Calculated properties

PET-OMAD-S (machine-learned potential) gives YSc2AlN4 (space group #139) an arithmetic mean of the Voigt and Reuss shear moduli of 134.3 GPa, an E_Hill of 327.9 GPa, an elastic tensor component C11 of 352.1 GPa, an elastic tensor component C12 of 87.11 GPa, an elastic tensor component C13 of 114.0 GPa and an elastic tensor component C33 of 439.3 GPa.